| formula | symmetry | system | method | remark | result |
|---|---|---|---|---|---|
| SrSn3S4 | Pm, No. 6 | In atom occupying a Sn lattice site, Wyckoff 1b, (x, y, z) = (0.72, 0.5, 0.24) | r2SCAN+rVV10 with HSE06 band edges | further charges may be stable | E(+/-) - E_VBM 0.10 eV; E_CBM - E(+/-) 0.98 eV |
| La2Zn2O5 | Pnma, No. 62 | H in an interstitial position | hybrid DFT (HSE06) | - | E(+/-) - E_VBM 1.97 eV; E_CBM - E(+/-) 1.43 eV |
| stannite Cu2CdSnSe4 | I-42m | Tb on Cd's site | hybrid DFT (HSE06) | 4f levels left out | E(+/0) - E_VBM 0.61 eV; E_CBM - E(+/0) 0.00 eV |
| triclinic CaSi2O5 | - | Cl atom occupying an O lattice site, Wyckoff site 2i, x = 0.07, y = 0.2, z = 0.39 | DD-RSH-CAM | - | E(+/-) - E_VBM 6.40 eV; E_CBM - E(+/-) 2.58 eV |
| CaAgP | P-62m, No. 189 | native Ag interstitial | r2SCAN with HSE06 band edges | - | E(+/0) - E_VBM 0.15 eV; E_CBM - E(+/0) 0.01 eV |
| Mg2P2Se6 | R-3, No. 148 | F atom occupying a Se lattice site | r2SCAN+rVV10 with HSE06 band edges | - | E(+/0) - E_VBM 0.55 eV; E_CBM - E(+/0) 2.46 eV; E(0/-) - E_VBM 0.90 eV; E_CBM - E(0/-) 2.11 eV |
| Ba2VN3 | Cmce, No. 64 | Ni atom occupying a vanadium lattice site | hybrid DFT (HSE06) | - | E(-/2-) - E_VBM 1.73 eV; E_CBM - E(-/2-) 0.67 eV; E(2-/3-) - E_VBM 1.98 eV; E_CBM - E(2-/3-) 0.42 eV |
| K-phase YSiO2N | C2/c, No. 15 | N monovacancy, at (0.1, 0.34, 0.12), Wyckoff 8f | r2SCAN with HSE06 band edges | further charges may be stable; By its imaginary polar vibration the perfect crystal would distort at 0 K, and these numbers are for the undistorted form | E(3+/+) - E_VBM 1.41 eV; E_CBM - E(3+/+) 4.36 eV; E(+/-) - E_VBM 4.72 eV; E_CBM - E(+/-) 1.04 eV |